{"compound": "gallium mononitride (GaN)", "system": "Sc(Ga)-V(Ga) pair, charge 0, spin 3/2, about Cs symmetry, nucleus: Ga with 4 N at 1.92 to 1.95 Å, 1.92 Å from the atom with the most spin, mean of 2 alike", "method": "DD-PBE0 on HSE06 geometries", "quadrupole coupling eQVzz/h of ⁶⁹Ga [MHz]": 10.1, "net spin on the atom (in its Voronoi cell) [electrons]": -0.005}
{"compound": "beta-Ga2O3", "space_group": "C2/m", "system": "Hf on Ga's site next to a vacancy of Ga, charge -1, spin 1/2, on the Ga site with 4 O at a mean 1.84 Å and the Ga site with 4 O at a mean 1.84 Å, about Cs symmetry, nucleus: Ga with 4 O at 1.83 to 1.86 Å, 4.28 Å from the atom with the most spin", "method": "DD-PBE0 on HSE06 geometries", "remark": "this charge is never the stable one", "quadrupole coupling eQVzz/h of ⁶⁹Ga [MHz]": 15.5, "net spin on the atom (in its Voronoi cell) [electrons]": 0.000}